DFT results

PBEsol on HSE06 geometries gives Nb on Hf's site next to Sc on Hf's site in monoclinic HfO2 in P21/c (charge +1, spin 1/2, about C1 symmetry, nucleus: Hf with 7 O at 2.05 to 2.23 Å, 2.23 Å from the atom with the most spin) a net spin on the atom (in its Voronoi cell) of -0.009 electrons.

DD-PBE0 on HSE06 geometries predicts that rhodium incorporated on the silicon sublattice (Rh_{Si}) in 4H-silicon carbide (4H polytype, charge 0, spin 1/2, on the hexagonal site of Si, about Cs symmetry, nucleus: Si with 4 C at 1.84 to 1.89 Å, 3.12 Å from the atom with the most spin, mean of 2 alike) has a net spin on the atom (in its Voronoi cell) of 0.012 electrons.